Simulation summary

AlCl overlayer on Ru(0001), surface cell area 1.02 nm²
functional: optB88-vdW//rev-vdW-DF2
remark: not checked against measurements; lies above a mixture of thinner and denser layers in rev-vdW-DF2
integral adsorption energy per adsorbate at 2.9 nm⁻² (negative if bound): -3.09 eV
integral adsorption energy per adsorbate at 3.9 nm⁻² (negative if bound): -3.15 eV
integral adsorption energy per adsorbate at 5.9 nm⁻² (negative if bound): -3.22 eV

an adlayer of NH3 on Co/Si-terminated CoSi2(110), 1.21 nm² cell
functional: RPBE//rev-vdW-DF2
remark: not checked against measurements
integral adsorption energy per adsorbate at 0.8 nm⁻² (negative if bound): -0.65 eV
integral adsorption energy per adsorbate at 3.3 nm⁻² (negative if bound): -0.43 eV
integral adsorption energy per adsorbate at 4.9 nm⁻² (negative if bound): -0.25 eV

AlCl overlayer on Rh(111), surface cell area 1.01 nm²
functional: RPBE//rev-vdW-DF2
remark: not checked against measurements
integral adsorption energy per adsorbate at 1.0 nm⁻² (negative if bound): -2.87 eV
integral adsorption energy per adsorbate at 7.9 nm⁻² (negative if bound): -2.95 eV
integral adsorption energy per adsorbate at 8.9 nm⁻² (negative if bound): -2.76 eV
integral adsorption energy per adsorbate at 9.9 nm⁻² (negative if bound): -2.56 eV

an adlayer of CH3 on Ir(211), 1.09 nm² cell
functional: RPBE//rev-vdW-DF2
integral adsorption energy per adsorbate at 0.9 nm⁻² (negative if bound): -2.18 eV
integral adsorption energy per adsorbate at 3.7 nm⁻² (negative if bound): -2.07 eV
integral adsorption energy per adsorbate at 5.5 nm⁻² (negative if bound): -1.86 eV
integral adsorption energy per adsorbate at 6.4 nm⁻² (negative if bound): -1.79 eV
integral adsorption energy per adsorbate at 8.2 nm⁻² (negative if bound): -1.65 eV
integral adsorption energy per adsorbate at 9.1 nm⁻² (negative if bound): -1.53 eV

NO overlayer on Mo(110), surface cell area 1.12 nm²
functional: rev-vdW-DF2
remark: lies above a mixture of thinner and denser layers in rev-vdW-DF2
integral adsorption energy per adsorbate at 16.0 nm⁻² (negative if bound): -2.35 eV

layer of CO adsorbed on the silicon-terminated (101̄1) face of hexagonal-phase MoSi₂, surface cell area 1.07 nm²
functional: rev-vdW-DF2
remark: not checked against measurements; the surface itself rearranges; at best metastable in rev-vdW-DF2
integral adsorption energy per adsorbate at 13.1 nm⁻² (negative if bound): -0.56 eV

AlF/CoAl(110), Al/Co-terminated surface, surface cell area 0.91 nm²
functional: rev-vdW-DF2
remark: not checked against measurements
integral adsorption energy per adsorbate at 1.1 nm⁻² (negative if bound): -2.83 eV
integral adsorption energy per adsorbate at 6.6 nm⁻² (negative if bound): -2.94 eV
integral adsorption energy per adsorbate at 8.8 nm⁻² (negative if bound): -2.94 eV
integral adsorption energy per adsorbate at 9.9 nm⁻² (negative if bound): -2.83 eV
integral adsorption energy per adsorbate at 11.0 nm⁻² (negative if bound): -2.71 eV
integral adsorption energy per adsorbate at 12.1 nm⁻² (negative if bound): -2.53 eV

CH₃(ads) on RuSi(110) (CsCl structure type), mixed Ru–Si termination, surface cell area 0.97 nm²
functional: optB88-vdW//rev-vdW-DF2
remark: not checked against measurements
integral adsorption energy per adsorbate at 10.3 nm⁻² (negative if bound): -1.56 eV

an adlayer of AlF on Al/Rh-terminated RhAl(110), 1.01 nm² cell
functional: optB88-vdW//rev-vdW-DF2
remark: not checked against measurements; the surface itself rearranges; at best metastable in rev-vdW-DF2; lies above a mixture of thinner and denser layers in rev-vdW-DF2
integral adsorption energy per adsorbate at 12.9 nm⁻² (negative if bound): -2.16 eV